Computed values

1. amorphous InGaZnO_x (In/Ga/Zn molar ratio 3/2/1), In atom (neighbours O at 2.09, 2.12, 2.21, 2.33 and 2.45 Å; H at 1.85 Å; nearest metal Zn at 3.10 Å; 1.85 Å from the defect) at interstitial H (charge -1; as H on metal; nearest metals In at 1.9 Å, In at 1.9 Å, Zn at 2.3 Å, In at 2.7 Å and Ga at 3.3 Å): DFT-r2SCAN (remark: such values missed their lab check, which had only other elements; a learned potential made the glass; usually not the lowest form at this charge) ¹¹⁵In C_Q -299 MHz, ηQ 0.25
2. zircon-type HfSiO₄, N incorporated on the O sublattice, net spin 0 μB at charge +1 and 1 μB at charge 0: DD-r²SCAN (remark: one charge is never the lowest (negative U); the same atoms are lower as another defect; the spin is unsure; a lower electronic state was found; such values missed their lab check) Franck–Condon relaxation energy in charge state +1 after a vertical transition from charge state 0 2.22 eV, Franck–Condon relaxation energy in charge state 0 after a vertical transition from charge state +1 5.33 eV